Relaxed structures from a DFT study of interstitial Li at the threading edge (a-type) dislocation in SiC (P63mc)

They can include metastable forms and reference structures, such as a clean host or a free molecule. Learned potentials proposed many of the starting structures, and made any amorphous part.

The defect in the perfect supercell (C240LiSi240, charge -1), relaxed in r2SCAN:
481
Lattice="15.3883 -15.992 0 15.3883 15.992 0 0 0 10.0766" pbc="T T T"
Si 13.839 -13.31 0.007
Si 16.923 -13.311 0.006
Si 12.306 -10.654 0.004
Si 15.384 -10.651 0.003
Si 18.464 -10.652 0.002
Si 7.692 -7.995 0.002
Si 10.769 -7.992 0.002
Si 13.846 -7.99 0.002
Si 16.924 -7.989 0.002
Si 20.002 -7.99 0.002
Si 23.08 -7.992 0.002
Si 6.157 -5.332 0.002
Si 9.232 -5.329 0.001
Si 12.308 -5.327 0.002
Si 15.386 -5.327 0.002
Si 18.463 -5.327 0.002
Si 21.541 -5.328 0.002
Si 24.617 -5.33 0.002
Si 4.621 -2.667 0.004
Si 7.695 -2.664 0.001
Si 10.77 -2.663 0.001
Si 13.847 -2.663 0.002
Si 16.924 -2.662 0.002
Si 20.002 -2.663 0.002
Si 23.078 -2.663 0.003
Si 26.152 -2.665 0.003
Si 3.124 0.033 0.042
Si 6.165 0.003 0.005
Si 9.234 0.002 0.002
Si 12.309 0.002 0.002
Si 15.386 0.002 0.002
Si 18.463 0.002 0.002
Si 21.54 0.002 0.003
Si 24.614 0.002 0.004
Si 27.683 0.004 0.007
Si 30.723 0.034 0.043
Si 4.62 2.681 0.006
Si 7.694 2.67 0.003
Si 10.77 2.667 0.002
Si 13.847 2.666 0.002
Si 16.924 2.666 0.002
Si 20.002 2.667 0.003
Si 23.079 2.667 0.003
Si 26.154 2.67 0.004
Si 6.154 5.338 0.003
Si 9.231 5.333 0.002
Si 12.307 5.331 0.002
Si 15.386 5.33 0.003
Si 18.464 5.33 0.003
Si 21.542 5.331 0.003
Si 24.619 5.333 0.003
Si 10.768 7.997 0.002
Si 13.844 7.993 0.003
Si 16.924 7.993 0.004
Si 20.004 7.993 0.003
Si 12.304 10.66 0.003
Si 15.379 10.65 0.006
Si 18.47 10.65 0.006
Si 13.838 13.325 0.006
Si 16.923 13.271 0.042
C 15.384 -15.988 1.907
C 13.847 -13.322 1.894
C 16.925 -13.324 1.892
C 12.309 -10.658 1.891
C 15.386 -10.656 1.89
C 18.466 -10.656 1.889
C 7.693 -7.997 1.89
C 10.77 -7.994 1.89
C 13.847 -7.993 1.89
C 16.925 -7.992 1.89
C 20.003 -7.993 1.89
C 23.081 -7.994 1.891
C 6.155 -5.332 1.888
C 9.232 -5.33 1.889
C 12.309 -5.328 1.89
C 15.387 -5.328 1.89
C 18.465 -5.328 1.89
C 21.543 -5.329 1.891
C 24.62 -5.33 1.89
C 4.614 -2.665 1.891
C 7.694 -2.664 1.888
C 10.771 -2.664 1.889
C 13.848 -2.664 1.89
C 16.926 -2.664 1.89
C 20.003 -2.664 1.891
C 23.08 -2.664 1.891
C 26.157 -2.665 1.89
C 3.081 0.004 1.905
C 6.156 0.001 1.892
C 9.233 0.001 1.89
C 12.31 0.001 1.89
C 15.387 0.001 1.89
C 18.465 0.001 1.891
C 21.543 0.001 1.891
C 24.62 0.001 1.892
C 27.696 0.001 1.894
C 4.615 2.669 1.893
C 7.692 2.667 1.891
C 10.77 2.666 1.89
C 13.848 2.665 1.89
C 16.926 2.665 1.891
C 20.004 2.665 1.891
C 23.081 2.666 1.891
C 26.159 2.667 1.892
C 6.155 5.334 1.891
C 9.232 5.331 1.891
C 12.309 5.33 1.891
C 15.387 5.33 1.891
C 18.465 5.33 1.891
C 21.543 5.33 1.891
C 24.621 5.332 1.891
C 10.77 7.995 1.89
C 13.847 7.994 1.891
C 16.926 7.994 1.891
C 20.004 7.994 1.891
C 12.309 10.659 1.89
C 15.387 10.659 1.893
C 18.467 10.658 1.892
C 13.848 13.327 1.892
C 16.925 13.322 1.906
Si 15.384 -14.205 2.529
Si 13.847 -11.543 2.523
Si 16.926 -11.539 2.517
Si 9.232 -8.885 2.522
Si 12.309 -8.882 2.522
Si 15.386 -8.879 2.521
Si 18.465 -8.879 2.521
Si 21.542 -8.882 2.522
Si 7.695 -6.221 2.52
Si 10.771 -6.218 2.521
Si 13.848 -6.216 2.521
Si 16.925 -6.215 2.521
Si 20.003 -6.216 2.521
Si 23.08 -6.218 2.522
Si 6.16 -3.559 2.517
Si 9.234 -3.555 2.52
Si 12.31 -3.553 2.521
Si 15.387 -3.552 2.522
Si 18.464 -3.552 2.522
Si 21.541 -3.553 2.522
Si 24.617 -3.555 2.522
Si 1.537 -0.888 2.525
Si 4.624 -0.89 2.527
Si 7.697 -0.888 2.521
Si 10.772 -0.888 2.521
Si 13.848 -0.887 2.521
Si 16.926 -0.887 2.521
Si 20.003 -0.887 2.522
Si 23.08 -0.888 2.522
Si 26.155 -0.889 2.523
Si 29.227 -0.89 2.529
Si 3.079 1.786 2.529
Si 6.156 1.779 2.523
Si 9.232 1.777 2.522
Si 12.309 1.777 2.522
Si 15.387 1.777 2.522
Si 18.465 1.777 2.522
Si 21.542 1.777 2.522
Si 24.619 1.777 2.523
Si 27.695 1.779 2.525
Si 4.616 4.449 2.522
Si 7.693 4.444 2.522
Si 10.77 4.442 2.522
Si 13.848 4.442 2.522
Si 16.926 4.441 2.522
Si 20.004 4.442 2.522
Si 23.082 4.443 2.522
Si 26.158 4.445 2.522
Si 9.23 7.107 2.522
Si 12.308 7.105 2.522
Si 15.386 7.104 2.522
Si 18.465 7.104 2.522
Si 21.544 7.105 2.522
Si 10.768 9.771 2.521
Si 13.845 9.768 2.523
Si 16.926 9.768 2.523
Si 20.007 9.769 2.522
Si 12.302 12.433 2.518
Si 15.381 12.429 2.529
Si 18.471 12.429 2.528
C 15.387 -14.216 4.422
C 13.848 -11.55 4.418
C 16.925 -11.542 4.41
C 9.232 -8.887 4.416
C 12.309 -8.885 4.417
C 15.386 -8.882 4.416
C 18.465 -8.882 4.415
C 21.541 -8.885 4.416
C 7.694 -6.223 4.414
C 10.771 -6.221 4.415
C 13.848 -6.219 4.415
C 16.925 -6.218 4.416
C 20.003 -6.219 4.416
C 23.079 -6.221 4.416
C 6.16 -3.561 4.409
C 9.233 -3.557 4.414
C 12.309 -3.555 4.415
C 15.386 -3.554 4.416
C 18.464 -3.554 4.416
C 21.541 -3.555 4.416
C 24.617 -3.557 4.416
C 1.536 -0.892 4.417
C 4.616 -0.893 4.42
C 7.692 -0.891 4.416
C 10.77 -0.89 4.415
C 13.847 -0.889 4.416
C 16.925 -0.889 4.416
C 20.003 -0.889 4.416
C 23.08 -0.89 4.417
C 26.157 -0.892 4.418
C 29.234 -0.894 4.422
C 3.075 1.777 4.421
C 6.153 1.775 4.417
C 9.23 1.775 4.416
C 12.308 1.775 4.416
C 15.386 1.775 4.416
C 18.464 1.775 4.417
C 21.542 1.775 4.417
C 24.62 1.775 4.418
C 27.698 1.774 4.419
C 4.614 4.442 4.417
C 7.691 4.44 4.416
C 10.769 4.44 4.416
C 13.847 4.44 4.416
C 16.925 4.44 4.416
C 20.003 4.44 4.416
C 23.081 4.44 4.417
C 26.159 4.44 4.417
C 9.23 7.105 4.416
C 12.308 7.104 4.416
C 15.386 7.104 4.417
C 18.464 7.104 4.417
C 21.543 7.104 4.416
C 10.767 9.768 4.415
C 13.846 9.768 4.417
C 16.925 9.769 4.417
C 20.004 9.769 4.416
C 12.301 12.43 4.41
C 15.384 12.433 4.421
C 18.466 12.433 4.42
Si 13.845 -13.324 5.043
Si 16.926 -13.312 5.024
Si 12.308 -10.661 5.042
Si 15.385 -10.656 5.039
Si 18.466 -10.656 5.039
Si 10.77 -7.997 5.041
Si 13.847 -7.994 5.04
Si 16.926 -7.993 5.04
Si 20.004 -7.994 5.041
Si 6.157 -5.338 5.038
Si 9.233 -5.333 5.039
Si 12.309 -5.331 5.04
Si 15.386 -5.33 5.04
Si 18.464 -5.33 5.04
Si 21.541 -5.331 5.041
Si 24.617 -5.334 5.041
Si 4.628 -2.676 5.023
Si 7.698 -2.668 5.038
Si 10.772 -2.666 5.04
Si 13.848 -2.665 5.04
Si 16.925 -2.665 5.04
Si 20.002 -2.665 5.041
Si 23.078 -2.667 5.041
Si 26.153 -2.669 5.04
Si 3.076 -0.003 5.037
Si 6.157 -0.001 5.041
Si 9.233 -0.001 5.04
Si 12.309 -0.001 5.04
Si 15.386 -0.001 5.04
Si 18.464 -0.001 5.041
Si 21.541 -0.001 5.041
Si 24.617 -0.002 5.042
Si 27.693 -0.002 5.043
Si 4.618 2.668 5.042
Si 7.694 2.665 5.041
Si 10.77 2.664 5.04
Si 13.848 2.664 5.041
Si 16.925 2.664 5.041
Si 20.003 2.664 5.041
Si 23.081 2.664 5.042
Si 26.157 2.665 5.042
Si 6.155 5.331 5.041
Si 9.231 5.329 5.041
Si 12.308 5.327 5.041
Si 15.386 5.327 5.041
Si 18.464 5.327 5.041
Si 21.542 5.328 5.041
Si 24.619 5.329 5.041
Si 7.692 7.995 5.041
Si 10.768 7.992 5.041
Si 13.847 7.991 5.041
Si 16.925 7.991 5.041
Si 20.004 7.991 5.041
Si 23.082 7.992 5.04
Si 12.304 10.653 5.039
Si 15.385 10.652 5.042
Si 18.465 10.653 5.041
Si 13.834 13.316 5.025
Si 16.925 13.323 5.037
Si 15.386 15.989 5.038
C 13.85 -13.325 6.932
C 16.928 -13.279 6.911
C 12.31 -10.66 6.93
C 15.385 -10.651 6.928
C 18.467 -10.65 6.928
C 7.695 -7.999 6.928
C 10.772 -7.996 6.929
C 13.848 -7.992 6.928
C 16.927 -7.992 6.928
C 20.005 -7.992 6.928
C 6.16 -5.338 6.927
C 9.233 -5.332 6.928
C 12.309 -5.329 6.928
C 15.387 -5.328 6.928
C 18.465 -5.328 6.929
C 21.542 -5.329 6.929
C 24.618 -5.333 6.929
C 4.655 -2.689 6.91
C 7.701 -2.668 6.926
C 10.773 -2.666 6.928
C 13.849 -2.665 6.928
C 16.926 -2.664 6.929
C 20.003 -2.665 6.929
C 23.079 -2.666 6.929
C 26.151 -2.669 6.928
C 0.005 -0.004 6.94
C 3.07 -0.003 6.939
C 6.154 -0.001 6.93
C 9.232 0 6.928
C 12.309 0 6.928
C 15.387 0 6.929
C 18.465 0 6.929
C 21.542 0 6.929
C 24.62 -0.001 6.93
C 27.698 -0.001 6.932
C 4.616 2.668 6.931
C 7.693 2.665 6.929
C 10.771 2.664 6.929
C 13.848 2.664 6.929
C 16.926 2.664 6.929
C 20.004 2.664 6.929
C 23.082 2.665 6.93
C 26.16 2.665 6.931
C 6.154 5.333 6.929
C 9.231 5.33 6.929
C 12.309 5.329 6.929
C 15.387 5.329 6.929
C 18.465 5.329 6.929
C 21.543 5.329 6.929
C 24.621 5.33 6.929
C 7.693 7.996 6.929
C 10.769 7.992 6.929
C 13.847 7.992 6.929
C 16.926 7.993 6.93
C 20.005 7.993 6.929
C 12.303 10.653 6.928
C 15.386 10.658 6.931
C 18.465 10.659 6.93
C 13.81 13.301 6.912
C 16.927 13.33 6.939
Si 3.151 -1.822 7.503
Si 1.537 0.981 7.505
Si 15.311 14.169 7.504
Si 12.306 -12.435 7.561
Si 15.376 -12.418 7.56
Si 18.476 -12.418 7.559
Si 10.769 -9.771 7.56
Si 13.845 -9.764 7.56
Si 16.926 -9.764 7.56
Si 20.007 -9.764 7.559
Si 9.232 -7.109 7.559
Si 12.309 -7.105 7.559
Si 15.387 -7.104 7.559
Si 18.465 -7.104 7.559
Si 21.543 -7.105 7.559
Si 4.624 -4.461 7.559
Si 7.697 -4.444 7.559
Si 10.771 -4.441 7.559
Si 13.848 -4.44 7.559
Si 16.926 -4.44 7.56
Si 20.003 -4.44 7.56
Si 23.079 -4.442 7.56
Si 26.154 -4.445 7.56
Si 6.174 -1.777 7.558
Si 9.238 -1.777 7.558
Si 12.311 -1.777 7.559
Si 15.387 -1.776 7.559
Si 18.464 -1.776 7.559
Si 21.541 -1.777 7.56
Si 24.614 -1.777 7.56
Si 27.677 -1.777 7.56
Si 4.621 0.895 7.562
Si 7.696 0.892 7.56
Si 10.771 0.889 7.559
Si 13.848 0.889 7.56
Si 16.925 0.889 7.56
Si 20.003 0.889 7.56
Si 23.08 0.889 7.561
Si 26.155 0.891 7.562
Si 29.23 0.894 7.564
Si 6.158 3.558 7.559
Si 9.232 3.554 7.559
Si 12.309 3.552 7.559
Si 15.387 3.552 7.559
Si 18.464 3.552 7.56
Si 21.542 3.552 7.56
Si 24.619 3.554 7.56
Si 7.694 6.221 7.56
Si 10.769 6.217 7.56
Si 13.847 6.216 7.56
Si 16.925 6.216 7.56
Si 20.004 6.217 7.56
Si 23.081 6.218 7.56
Si 9.231 8.883 7.559
Si 12.306 8.877 7.559
Si 15.386 8.877 7.56
Si 18.465 8.877 7.56
Si 21.545 8.877 7.558
Si 13.838 11.53 7.56
Si 16.925 11.541 7.562
Li 1.535 -0.883 8.677
C 3.075 -1.774 9.448
C 1.534 0.897 9.45
C 15.382 14.218 9.45
C 12.304 -12.43 9.456
C 15.384 -12.432 9.454
C 18.463 -12.433 9.453
C 10.768 -9.768 9.455
C 13.845 -9.767 9.454
C 16.924 -9.767 9.454
C 20.003 -9.768 9.454
C 9.23 -7.105 9.454
C 12.307 -7.104 9.454
C 15.385 -7.103 9.454
C 18.463 -7.103 9.454
C 21.541 -7.104 9.454
C 4.613 -4.44 9.453
C 7.691 -4.44 9.453
C 10.769 -4.439 9.454
C 13.847 -4.439 9.454
C 16.924 -4.439 9.454
C 20.002 -4.439 9.454
C 23.08 -4.44 9.455
C 26.157 -4.44 9.455
C 6.151 -1.773 9.452
C 9.23 -1.774 9.453
C 12.308 -1.774 9.454
C 15.386 -1.774 9.454
C 18.463 -1.774 9.454
C 21.541 -1.774 9.455
C 24.617 -1.774 9.454
C 27.695 -1.773 9.454
C 4.628 0.902 9.457
C 7.695 0.893 9.454
C 10.77 0.891 9.454
C 13.847 0.89 9.454
C 16.924 0.89 9.454
C 20.002 0.89 9.455
C 23.078 0.891 9.455
C 26.152 0.893 9.456
C 29.218 0.903 9.459
C 6.155 3.561 9.454
C 9.23 3.557 9.454
C 12.307 3.555 9.454
C 15.385 3.555 9.454
C 18.463 3.555 9.454
C 21.541 3.555 9.455
C 24.618 3.557 9.455
C 7.692 6.223 9.454
C 10.769 6.221 9.454
C 13.846 6.219 9.455
C 16.924 6.219 9.455
C 20.003 6.219 9.455
C 23.08 6.221 9.455
C 9.23 8.887 9.454
C 12.307 8.885 9.454
C 15.384 8.881 9.455
C 18.464 8.881 9.455
C 21.541 8.885 9.453
C 16.924 11.533 9.458
C 13.847 11.552 9.454
